Al2O3/In0.5Ga0.5As(110), Al atom (bonded to 4 O at 1.79 to 1.89 Å and 1 F at 1.83 Å; bonded to the added F; 1.4 Å into the amorphous Al2O3 from the interface) at a Ga dangling bond (backed by three As) with added F (charge 0; 0.6 Å into the In0.5Ga0.5As from the interface) in a stack / r2SCAN ΔSCF on HSE06 geometries (remark: atoms' shifts narrowly missed their lab check; one small model of the interface; the alloy is an ordered stand-in; the frozen core made Al's shifts 12% off in test molecules) / Al 2p CLS vs. the same atom with the defect absent -0.05 eV
(100)-oriented orthorhombic Hf0.5Zr0.5O2 on amorphous Al2O3, Al atom (bonded to 5 O at 1.79 to 1.90 Å; 2.3 Å from the defect's centre; 0.8 Å into the amorphous Al2O3 from the interface) at an O vacancy (charge -1; spin moment 1 μB; at the interface) in a stack / PBEsol ΔSCF on HSE06 geometries (remark: atoms' shifts narrowly missed their lab check; one small model of the interface; the alloy is an ordered stand-in; the mean of any spin-split line; the frozen core made Al's shifts 12% off in test molecules) / Al 2p CLS vs. the same atom with the defect absent -0.24 eV
alpha-Al2O3 [No. 167], pair made of a silicon dopant on an aluminum site and a hafnium dopant on an aluminum site, charge -2, atom: Al with 3 O at 1.79 Å, 2.4 Å from the defect / r2SCAN ΔSCF (remark: such values missed their lab check, which had only other elements) / Al 2p XPS chemical shift relative to the defect-free host -1.74 eV / initial-state term of ΔE_B(Al 2p) (defective minus perfect crystal) -1.34 eV / final-state relaxation contribution to the Al 2p BE shift from the perfect-lattice value -0.40 eV